DFT results

| crystal | space group | functional | reflectance (450 nm) [%] | reflectance (550 nm) [%] | reflectance (633 nm) [%] | reflectance (650 nm) [%] |
|---|---|---|---|---|---|---|
| TaTiGeC | P-6m2, #187 | r2SCAN meta-GGA | 45 | 47 | 49 | 50 |